Al4PAs3 (space group R3m), -1% biaxial strain in the (0001) plane
functional: DFT-HSE06
computed band gap: 2.0 eV

K2CaCdP2 (space group P-4m2)
functional: SCAN+rVV10
volume: 27 Å³ per atom